DFT results

Compound, System, Theory, Remark, Result
As(NMe2)3 adsorbed on α-cristobalite SiO2(101) with 4.9 single silanols per nm², "adsorbed without dissociation, 0.61/nm²", ωB97M-V//r²SCAN+rVV10, the same calculation in r2SCAN+rVV10 missed its lab check, "energy of adsorption, negative when adsorption is favorable -0.98 eV"
"atomic N adsorbed on chlorinated rutile TiO2(110), with 2.6 terminal Cl and 2.6 bridging Cl per nm²", adsorbate loading of 0.87 per nm², HSE06-D3//r²SCAN+rVV10, "not checked against measurements; depends on the slab's thickness; at best metastable, as a reacted form is lower in r2SCAN+rVV10; a bond of the surface opens", "energy of adsorption, negative when adsorption is favorable -1.42 eV; adsorption energy referenced to half a gas-phase N₂ molecule 3.49 eV"
C₂H₄ on the (211) surface of rhodium, -, optB88-vdW//rev-vdW-DF2, the same calculation in rev-vdW-DF2 missed its lab check, Ead (negative = bound) -1.56 eV; formation energy w.r.t. CH₄(g) + H₂(g) 0.75 eV
"atomic N adsorbed on aminated monoclinic HfO2(001), with 3.8 bridging NH2 and 3.8 bridging OH per nm²", adsorbate loading of 0.95 per nm², ωB97M-V//r²SCAN+rVV10, "not checked against measurements; the surface is metastable, as it has a lower form; at best metastable, as a reacted form is lower in r2SCAN+rVV10; a bond of the surface opens", "energy of adsorption, negative when adsorption is favorable -1.43 eV; adsorption energy referenced to half a gas-phase N₂ molecule 3.58 eV"
POCl₃ adsorbed on the hydroxylated α-Al₂O₃ (0001) surface (15.3 bridging OH nm⁻²), "adsorbed without dissociation, 0.73/nm²", RPBE-D3//r²SCAN+rVV10, not checked against measurements, "energy of adsorption, negative when adsorption is favorable -0.56 eV"
Ta(NMe2)5 adsorbed on bare monoclinic ZrO2(-111), "coverage 0.75 per nm², intact", RPBE-D3//r²SCAN+rVV10, "not checked against measurements; partly dissociated, with a bond stretched by over 18%", "energy of adsorption, negative when adsorption is favorable -1.87 eV"
AlCl3 adsorbed on bare zinc-blende ZnS(110), "adsorbed without dissociation, 0.82/nm²", HSE06-D3//r²SCAN+rVV10, "the same calculation in r2SCAN+rVV10 missed its lab check; counts from the monomer, though the vapour can be largely dimers", "energy of adsorption, negative when adsorption is favorable -2.22 eV"
SiF2(CH3)2 adsorbed on Mo(110), -, r²SCAN+rVV10//rev-vdW-DF2, the same calculation in rev-vdW-DF2 missed its lab check, "Ead (negative = bound) -0.58 eV; ΔE_form (ref. CH₄(g), SiH₄(g), HF(g), H₂(g)) -3.05 eV"
"CH₃C(CH₂)OH adsorption on Si-terminated MnP-type RhSi(011), axes ordered b < a < c", -, rev-vdW-DF2, this method missed its lab check, Ead (negative = bound) -1.10 eV; E_f [CH₄(g)/H₂O(g)/H₂(g) reference] 2.24 eV
H₂Se over Ru(0001) partly covered by a (2×2) O adlayer of one-quarter monolayer in hcp threefold hollows, "adsorbed without dissociation, 0.99/nm²", vdW-DF2, "not checked against measurements; at best metastable, as a reacted form is lower in r2SCAN+rVV10", "energy of adsorption, negative when adsorption is favorable -0.92 eV"
"(3-aminopropyl)triethoxysilane adsorbed on Si(100)-(2×1), with one Cl on each dimer atom", "adsorbed without dissociation, 0.42/nm²", RPBE-D3//r²SCAN+rVV10, not checked against measurements, "energy of adsorption, negative when adsorption is favorable -0.62 eV"
"hexafluorobutadiene adsorbed on hydroxylated rutile SnO2(110), with 4.7 terminal OH and 4.7 bridging OH per nm²", "adsorbed without dissociation, 0.78/nm²", r²SCAN+rVV10, "not checked against measurements; electrons probably enter the slab's conduction band, so it's sensitive to the cell and method; a lower structure may have been missed; depends on the slab's thickness; a bond of the surface opens", "energy of adsorption, negative when adsorption is favorable -0.74 eV"
"pyridine adsorbed on hydroxylated wurtzite ZnO(0001), with 5.6 bridging OH per nm²", "adsorbed without dissociation, 0.92/nm²", RPBE-D3//r²SCAN+rVV10, not checked against measurements; the slab has an unscreened polarization field; a bond of the surface opens, "energy of adsorption, negative when adsorption is favorable -0.98 eV"
EtCpH adsorbed on Al/Co-terminated CoAl(110), EtCpH: 1-ethylcyclopentadiene, RPBE//rev-vdW-DF2, the same calculation in rev-vdW-DF2 missed its lab check, Ead (negative = bound) -0.30 eV; formation energy w.r.t. CH₄(g) + H₂(g) 7.65 eV
"iPrOH adsorbed on Ge(100)-(2×1), with one Cl on each dimer atom", "adsorbed without dissociation, 0.78/nm²", r²SCAN+rVV10, not checked against measurements, "energy of adsorption, negative when adsorption is favorable -0.41 eV"
clean beta-phase Mo₂N(001) substrate after MoOCl₄ adsorption, "adsorbed without dissociation, 0.69/nm²", rev-vdW-DF2, "the same calculation in r2SCAN+rVV10 missed its lab check; the surface is metastable, as it has a lower form", "energy of adsorption, negative when adsorption is favorable -6.05 eV"